Compound	Space group	Case	Theory	Remark	Formation enthalpy [eV]
Mo5Cr4	I4/mmm	neutral Cr vacancy, 27-atom cell, Cr-rich	PBEsol	doubtful	2.88
trigonal Pt$_{5}$NiAl$_{9}$	P3m1	neutral antisite Ni on the Al sublattice (Ni$_{\mathrm{Al}}$) (site 3 of 9), 45-atom cell, from the pure elements	HSE06	doubtful: it includes the strain energy of another functional's geometry	2.21
tetragonal TaW$_{5}$Mo$_{4}$	P4/mmm	neutral W vacancy defect (Vac$_{\mathrm{W}}$) (site 2 of 3), 40-atom cell, from the pure elements	MACE-MPA-0 (machine-learned potential)	-	3.12
monoclinic Ga$_{2}$Al$_{3}$As$_{5}$	C2	neutral antisite As on the Al sublattice (As$_{\mathrm{Al}}$) (site 2 of 2), 40-atom cell, from the pure elements	LDA	doubtful: it includes the strain energy of another functional's geometry	2.28
Mg3AgIn	Pm-3m	neutral Mg vacancy (14-fold site), 30-atom cell, from the pure elements	r2SCAN	doubtful	0.19
tetragonal Ba$_{2}$Ag$_{3}$ZnAl$_{4}$	P-4m2	neutral antisite Ag on the Al sublattice (Ag$_{\mathrm{Al}}$) (site 1 of 3), 40-atom cell, from the pure elements	r2SCAN	-	0.21
cubic Cu$_{3}$In$_{7}$	Im-3m	neutral antisite In on the Cu sublattice (In$_{\mathrm{Cu}}$), 40-atom cell, Cu-rich	r2SCAN	-	0.81
tetragonal Sr$_{3}$ScIn$_{12}$	P4/mmm	neutral Sr vacancy defect (Vac$_{\mathrm{Sr}}$) (site 1 of 2), 32-atom cell, from the pure elements	HSE06	doubtful: it includes the strain energy of another functional's geometry	1.90
triclinic Sn$_{3}$Ge$_{9}$Si$_{2}$	P1	neutral Ge vacancy defect (Vac$_{\mathrm{Ge}}$) (site 4 of 9), 28-atom cell, from the pure elements	BEEF-vdW	doubtful: it includes the strain energy of another functional's geometry	1.34
tetragonal CaNi$_{4}$Sb$_{2}$	P4$_{2}$/mnm	neutral Ni vacancy defect (Vac$_{\mathrm{Ni}}$), 28-atom cell, from the pure elements	PBEsol	-	0.84
Ti2Pd2GaBi	I-42d	neutral Ti-on-Pd antisite, 24-atom cell, from the pure elements	r2SCAN	-	2.90
monoclinic In$_{4}$Al$_{2}$N$_{5}$As	Cm	neutral Al vacancy defect (Vac$_{\mathrm{Al}}$) (4-fold site), 36-atom cell, from the pure elements	r2SCAN	-	6.66